Computed values

Y3InN (space group Pm-3m) by AM05 → near-Fermi-level density of states (DOS, window half-width ≈ 0.2 eV) 0.379 states/eV per atom, G_VRH 68.76 GPa, VRH-averaged elastic modulus E 164.8 GPa, C11 187.9 GPa, C12 42.76 GPa, C44 66.33 GPa
ordered Hg0.8Cd0.2S0.2Se0.8 (space group Imm2) by PET-OMAD-S (machine-learned potential) → softest optical mode frequency at q = 0 (negative if unstable) 16.02 cm-1
Mg4ZnCdSe6 (space group P1) by DFT (PBEsol) → polycrystalline P-wave velocity 4.249 km/s, polycrystalline transverse sound velocity 2.027 km/s, ΘD (elastic) 229.7 K
D022 TaNi3 (space group I4/mmm), under biaxial strain of -3.6% in the (001) plane, other dimensions fixed by r2SCAN meta-GGA → softest optical mode frequency at q = 0 (negative if unstable) 176.0 cm-1